DFT results

Pb2CdO2BrCl in P-1 by LDA (remark: doubtful: it includes the strain energy of another functional's geometry) => mixing enthalpy with respect to C2/m Pb₂CdO₂Cl₂ and C2/m Pb₂CdO₂Br₂ 1.888 meV atom⁻¹